First-principles data

formula; symmetry; case; theory; remark; result
substrate-free ultrathin film of anatase-type TiO2 (parent space group I41/amd, (001) orientation, 6 cation layers); -; 2×2 cell, with 6 HF taken up on each face per 57 Å² cell; r2SCAN+rVV10; "not checked against measurements; some molecules are loosely bound and turn easily; sensitive to the arrangement of H; the k-mesh can miss a band edge"; "ionisation energy (mean of both faces) 7.84 eV; electron affinity (mean of both faces) 5.31 eV; theoretical band gap (counting any surface states) 2.5 eV"
amorphous InGaZnO4 of low density (5.24 g/cm³); -; "O atom (bonded to 1 In, 1 Ga and 1 Zn; 2.77 Å from the defect) at an O vacancy holding two H (charge +2; as one H on metal and a hydroxyl; the missing O was bonded to 2 Ga and 2 Zn; nearest metals Ga at 1.8 Å, Ga at 1.9 Å, Zn at 2.6 Å, Zn at 3.4 Å and Zn at 3.6 Å)"; r2SCAN meta-GGA; "not checked against measurements; a learned potential made the glass; includes a lasting rearrangement of the glass; without the cell's charged background, about 0.2 eV higher per unit of positive charge; with the core hole its sign may differ"; "initial-state O 1s binding-energy shift (relative to its element's mean in the defect-free film) -0.55 eV; initial-state O 1s binding-energy shift (relative to the same atom without the defect) -0.06 eV"
Σ77 (8-23)[11-2] symmetric tilt grain boundary in fcc Rh; -; -; r2SCAN + Landauer transport; "this method missed its lab check; a lower structure may exist"; "specific resistance 0.284 fΩ m²; mean electron reflection probability 40.2 %; Landauer conductance per area 1.413 ×10¹⁵ S/m²"
freestanding (101)-oriented HfO2 thin film 8 cation layers thick, cut from the ferroelectric orthorhombic Pca2_1 phase; -; polar axis c, with 1 × (O added as a peroxide) on each face per 36 Å² cell; one-shot HSE06 on r2SCAN+rVV10 orbitals and geometries; "not checked against measurements; it may have no barrier to the lower form; only metastable; the k-mesh can miss a band edge"; "ionisation energy (polarization's positive face) 5.63 eV; ionisation energy (polarization's negative face) 7.79 eV; electron affinity (polarization's positive face) 2.06 eV; electron affinity (polarization's negative face) 4.21 eV; theoretical band gap (counting any surface states) 3.6 eV"
clean W(110) surface; -; "reaction Mo(CO)6 → Mo(CO)5* + CO* at a full inhibitor layer of 1,2,4-triazole (bound by triazole → C2H3N3*; 2.7 per nm²), less one molecule per cell,, 1.48 nm² cell, gas at 10 Pa"; transition-state theory on optB88-vdW//r2SCAN+rVV10; "not checked against measurements; an unconfirmed saddle; the product can fall back, so it assumes a further step that takes 1 s; with estimated vibrations"; "log10 of the net rate per site in s⁻¹, ignoring competing reactions (150 °C) -7.1; log10 of the net rate per site in s⁻¹, ignoring competing reactions (250 °C) -5.8; log10 of the net rate per site in s⁻¹, ignoring competing reactions (350 °C) -4.9"
Si at the coincidence interface of Cu(111) with two sheets of graphene; -; one solute atom per 0.66 nm², matched at 12:13 surface cells, rotated by 16.1°, graphene strained by -1.5% and -1.5%; rev-vdW-DF2; "not checked against measurements; an idealized interface, with no sites tried inside the graphene"; segregation energy from a substitutional site in bulk Cu (negative if bound) (most stable site) -0.33 eV
amorphous SiO2 film surface with an areal OH density of 4.1/nm²; -; "reaction O-H* + Ru(dmpd)2 → O-Ru(dmpd)* + Hdmpd (Ru(dmpd)2 = bis(2,4-dimethylpentadienyl)ruthenium) at a full inhibitor layer of (dimethylamino)trimethylsilane (bound by SiMe3(NMe2) + H* → SiC3H9* + C2H7N; 2.8 per nm²), less one molecule per cell,, 1.45 nm² cell, gas at 10 Pa"; transition-state theory on HSE06-D3(BJ)//r2SCAN+rVV10; "not checked against measurements; one patch of a glass that a learned potential made; the slab has a lower form; with estimated vibrations"; "Arrhenius activation energy of the reaction from the adsorbed state (250 °C) 1.57 eV; log10 of the rate constant of the reaction from the adsorbed state in s⁻¹ (250 °C) -1.2; log10 of the reverse rate constant in s⁻¹ (250 °C) 9.6; log10 of the reaction probability per collision (250 °C) -13.4"
wurtzite Zn0.67Mg0.33O with Na on 4.17% of the cation sites and compensating vacancies on 2.08% of the O sites; -; stress-free, one quasi-random Zn30Mg16Na2O47 cell, uniform polarization reversal through the layered hexagonal structure; r2SCAN+rVV10; "this method missed its lab check; real films switch at far lower fields"; "intrinsic coercive field from the path's steepest slope (forward) 10.1 MV/cm; intrinsic coercive field from the path's steepest slope (backward) 10.1 MV/cm"
Si(OEt)4 adsorbed on bare Pt(111); -; coverage 0.94 per nm², intact; r2SCAN+rVV10; -; "net Bader charge on the adsorbate 0.05 e; work function change on adsorption -1.76 eV"
amorphous Al2O3 film surface with an areal OH density of 7.2/nm²; -; "reaction [C4H12NSi]* + Mo(cht)(CO)3 → [C4H12NSi]Mo(cht)(CO)2* + CO (Mo(cht)(CO)3 = tricarbonyl(cycloheptatriene)molybdenum) at a full inhibitor layer of bis(dimethylamino)dimethylsilane (bound by SiMe2(NMe2)2 + H* → SiC4H12N* + C2H7N; 1.8 per nm²), less one molecule per cell,, 1.11 nm² cell, gas at 10 Pa"; transition-state theory on rev-vdW-DF2//r2SCAN+rVV10; "not checked against measurements; from a constrained structure, not a true saddle; one patch of a glass that a learned potential made; the constraint may raise the top; the slab has a lower form; with estimated vibrations"; log10 of the rate constant of the reaction from the adsorbed state in s⁻¹ (250 °C) -4.5
clean GaN(11-20) surface; -; "reaction In(CH3)3(g) → In(CH3)2* + CH3* (dissociative adsorption; In(CH3)2 goes to the N atom and CH3 to the Ga atom) at two bonded surface atoms (bare Ga and bare N), 1.14 nm² cell"; transition-state theory on r2SCAN+rVV10; "this method missed its lab check on barriers; a lower path may exist"; "log10 of the rate constant of crossing the barrier in s⁻¹ (from the adsorbed state, 700 °C) 11.5; log10 of the rate constant of crossing the barrier in s⁻¹ (from the adsorbed state, 900 °C) 11.8; log10 of the rate constant of crossing the barrier in s⁻¹ (from the adsorbed state, 1100 °C) 12.1"
oxygen interstitial (O_i) in a-In-Ga-Zn-O with In:Ga:Zn = 2:1:3; -; at a site where it rests at charge 0 as a peroxide ion, with O bonded to Zn at 1.95 Å, Zn at 1.97 Å, Zn at 2.43 Å, and O bonded to Zn at 1.95 Å, In at 2.22 Å; HISS; "a learned potential made the glass; not checked against measurements, and a related check on crystals missed; a single hole may be bound too weakly; one site in one model; a lower form of another sort isn't counted"; "transition level below conduction band (0/-1) -0.10 eV; transition level below conduction band (-1/-2) 2.03 eV; transition level above valence band (0/-1) 3.25 eV; transition level above valence band (-1/-2) 1.12 eV"
clean Ge(001)-(2×1); -; reaction NH3(g) → NH2* + H* (dissociative adsorption) at the two atoms of one dimer (bare Ge and bare Ge), 2.56 nm² cell; transition-state theory on HSE06-D3(BJ)//r2SCAN+rVV10; r2SCAN+rVV10 missed its lab check on barriers; "log10 of the rate of crossing the barrier in s⁻¹ (from the gas at 1 Torr, per free site, 300 °C) 0.2; log10 of the rate of crossing the barrier in s⁻¹ (from the gas at 1 Torr, per free site, 400 °C) 0.5; log10 of the rate of crossing the barrier in s⁻¹ (from the gas at 1 Torr, per free site, 500 °C) 0.7; log10 of the rate constant of crossing the barrier in s⁻¹ (from the adsorbed state, 300 °C) 0.9; log10 of the rate constant of crossing the barrier in s⁻¹ (from the adsorbed state, 400 °C) 2.5; log10 of the rate constant of crossing the barrier in s⁻¹ (from the adsorbed state, 500 °C) 3.8"
gaseous AlH3(py)⁺; -; doublet, cation of: trihydrido(pyridine)aluminium; ωB97X-D3(BJ); -; zero-point energy 3.012 eV
the aqueous cleavage of the Ge-Cl bond of Ge(OH)3-Cl by water; -; 3 further explicit waters, in pure water, associative path; B3LYP-D4/C-PCM; this method missed its lab check; Gibbs energy rise at 25 °C (between the two points that set ωB97M-V's barrier) 26.7 kJ/mol
gaseous BHF; -; name: fluorohydridoboron; binary-encounter-Bethe (BEB) theory on Hartree-Fock orbitals with an ωB97M-V threshold; not checked against measurements; "total electron-impact ionization cross section at 70 eV 3.12 Å²; total electron-impact ionization cross section at 100 eV 3.15 Å²; total electron-impact ionization cross section at 200 eV 2.66 Å²; total electron-impact ionization cross section at 500 eV 1.66 Å²; total electron-impact ionization cross section at 1000 eV 1.04 Å²"
gaseous SeH(tBu); -; name: (tert-butyl)hydridoselenium; ωB97M-V without VV10//ωB97X-D3(BJ); not checked against measurements; mean static electronic polarizability 12.1 Å³
amorphous oxide with a metal composition of In:Ga:Zn = 3:1:1; -; "O atom (neighbours In at 2.12 Å (which has 5 O), In at 2.21 Å (4 O), In at 2.23 Å (6 O), In at 2.24 Å (6 O); 2.43 Å from the defect) at an O vacancy holding one H (charge 0; as H on metal; the missing O was bonded to 2 In, 1 Ga and 1 Zn; nearest metals In at 2.0 Å, In at 2.1 Å, In at 2.5 Å, Zn at 2.6 Å and Ga at 3.2 Å)"; HSE06 on r2SCAN geometries; "a learned potential made the glass; this form is never the stable one in HSE06"; "net s spin on the atom (in its PAW sphere) 0.007 electrons; net p spin on the atom (in its PAW sphere) 0.067 electrons"
zinc-blende Ge0.5Si0.5; -; gallium-on-silicon substitution (Ga_Si); HSE06 hybrid DFT; -; "distance from the Ga atom to its nearest neighbour, Ge (charge 0) 2.41 Å; displacement of the Ga atom from the lattice site (charge 0) 0.01 Å"
wurtzite aluminum nitride; -; oxygen in an interstitial position (O_i), charge 0, Cs symmetry; HSE06 at r2SCAN's lattice; -; bond length O-N (at the defect) 1.443 Å
second intermediate in the aqueous cleavage of the Si-O bond of SiH-O at a corner of the cage Si4O6, whose other corners bear H (a cluster model of hydrogen silsesquioxane) by water; -; "3 further explicit waters, in pure water, associative path; at this point: adduct"; ωB97M-V/SMD//B3LYP-D4; -; "Si-O Wiberg bond order (bond to the leaving group) 0.43; intrinsic atomic orbital charge on the central Si 1.58 e; intrinsic atomic orbital charge on the leaving O -1.02 e"
hexagonal TaN (tantalum mononitride); #187; WC-type structure, under a constant hydrostatic pressure of 8 GPa, in tension along [0001], other stresses relaxed, stress and strain counted from the hydrostatic state; r2SCAN meta-GGA; -; "transverse strain (perpendicular to the load and to [2-1-10], at 1% tensile strain) -0.2 %; transverse strain (perpendicular to the load and to [2-1-10], at 2.5% tensile strain) -0.4 %; transverse strain (perpendicular to the load and to [2-1-10], at 5% tensile strain) -0.8 %; transverse strain (perpendicular to the load and to [2-1-10], at 7.5% tensile strain) -1.1 %; transverse strain (perpendicular to the load and to [2-1-10], at 10% tensile strain) -1.4 %; transverse strain (perpendicular to the load and to [2-1-10], at 12.5% tensile strain) -1.6 %"
the aqueous cleavage of the Si-Si bond of Si(AsH2)(SiH3)(OH)-SiH3 (a cluster model of silicon with arsenic) by OH⁻; -; 3 further explicit waters, etchant at 1 mol/L, associative path; LC-ωPBE-D3(BJ)/SMD//B3LYP-D4; "this method missed its lab check; the change with temperature is unreliable"; log10 of the Eyring rate per bond in s⁻¹ (80 °C, 1 mol/L of etchant) 3.7
H + I system (two neutral atoms in free space); -; lowest electronic state found, the interaction energy over the bare nuclei's repulsion; scalar-relativistic r2SCAN; not checked against measurements; "screening function (0.25 Å apart) 0.229; screening function (0.3 Å apart) 0.185; screening function (0.35 Å apart) 0.149; screening function (0.4 Å apart) 0.121; screening function (0.45 Å apart) 0.0998; screening function (0.5 Å apart) 0.0832"